Mo2CoCu in Pmm2 / DFT-r2SCAN / electronic density of states near the Fermi level (within about 0.4 eV): 0.740 states/eV per atom
cubic SrGeO3 / BEEF-vdW / electronic density of states near the Fermi level (within about 0.4 eV): 0.185 states/eV per atom
Nb2Al3Pt3 in Pmmn, 2 + 2 superlattice / DFT (LDA) / electronic density of states near the Fermi level (within about 0.4 eV): 0.665 states/eV per atom
SrNiPdGaSi in P4/nmm, 1 + 1 superlattice / optB88-vdW / electronic density of states near the Fermi level (within about 0.4 eV): 0.563 states/eV per atom